DFT results

## amorphous phase of InGaZnO4 (3 K/ps quench), H atom (neighbours In at 1.78 Å (which has 5 O), In at 2.03 Å (4 O); nearest O at 2.54 and 2.55 Å) at an O vacancy holding one H (charge -1; as H on metal; the missing O was bonded to 2 In and 1 Zn; nearest metals Zn at 1.4 Å, Ga at 1.5 Å, In at 2.4 Å, Zn at 2.9 Å and Zn at 3.5 Å)
HSE06 on r2SCAN geometries results
remark: such values missed their lab check, which had only other elements; a learned potential made the glass; metals trap two of the electrons, and in HSE06 such forms are almost never as stable as charge +1
²H quadrupole coupling constant C_Q: 0.053 MHz
quadrupolar asymmetry parameter η_Q: 0.48

## SiHCl3 adsorbed on clean Si(100)-(2×2), primitive cell, buckled dimers, associative (non-dissociative) adsorption at 0.85 nm⁻²
ωB97M-V//r2SCAN+rVV10 results
remark: the same calculation in r2SCAN+rVV10 missed its lab check; at best metastable, as a reacted form is lower in r2SCAN+rVV10
binding energy to the surface (negative if bound): -0.56 eV